Calculated properties

Task: estimate the r²SCAN result for YSc2InN4 (I4/mmm) (remark: doubtful).
Answer: orientationally averaged effective hole mass (harmonic average) 0.539 mₑ